DFT results

Q: What does vdW-DF-cx give for BaBrKTe (R3m)?
A: The calculated density is 3.97 g cm⁻³ and the energy above the lowest-energy combination of other phases is 81 meV atom⁻¹.

Q: What does r²SCAN give for Cu₃Li₃Pd₄ (P6̄m2)?
A: The calculated density is 8.00 g cm⁻³, the energy above the lowest-energy combination of other phases is 51 meV atom⁻¹, the crystal binding energy relative to isolated atoms is 3.52 eV/atom and the DOS at EF is 0.34 per eV per atom.

Task: estimate the rev-vdW-DF2 result for PbMgSe2 (P3m1).
Answer: calculated density 5.59 g cm⁻³ and energy above the lowest-energy combination of other phases 73 meV atom⁻¹

Task: estimate the r²SCAN+rVV10 result for AgAlSiTe₄ (I4̄).
Answer: calculated density 5.26 g cm⁻³, energy above the lowest-energy combination of other phases -7 meV atom⁻¹ and crystal binding energy relative to isolated atoms 3.38 eV/atom